DFT results

hybrid DFT (HSE06) run on an O vacancy with 2 N in place of 2 O beside it near the interface of amorphous HfO2 on amorphous InGaZn4O7, 0.6 Å into the amorphous InGaZn4O7 from interface 1 (remark: one site in one model; one charge is only metastable; the glass itself may hold the carrier; the defect moves or rebonds away from this site; a nearby site is lower; a lower state of another sort isn't counted; includes a wider rearrangement of the stack; an unsure charge correction; this method missed its lab check) finished: transition level above valence band of amorphous InGaZn4O7 (+6/+5) = 3.46 eV